| Formula | Symmetry | System | Theory | Result |
|---|---|---|---|---|
| cubic lithium hexafluoroarsenate | Fm-3m, no. 225 | - | PBE0 | calculated smallest direct gap 8.760 eV |
| trigonal GaAl3As2Sb2 | P3m1, no. 156 | - | DFT (r2SCAN) | lowest optical phonon at the zone centre (negative if imaginary) 45.69 cm⁻¹ |
| LiScPb2O6 | R3 | +1.6% uniaxial strain along [11-20] | DD-RSH-CAM+SOC | calculated smallest direct gap 2.816 eV |
| tetragonal Ti2W | I4/mmm, no. 139 | - | DFT (LDA) | volume 15.5 Å³/atom |
| cubic LiYPtSn | F-43m, no. 216 | - | WC | hole mass (harmonic mean over directions) 0.258 m_e |
| orthorhombic HfSi2C3 | Pmm2, no. 25 | - | DFT (r2SCAN) | calculated band gap 0.54 eV |
| trigonal Al2B2P3As | P3m1, no. 156 | - | AM05 | density of states within about 0.2 eV of the Fermi level 0.086 states/eV per atom |
| trigonal ZrNb2Si2C5 | P3m1, no. 156 | - | DFT (LDA) | calculated band gap 0.00 eV |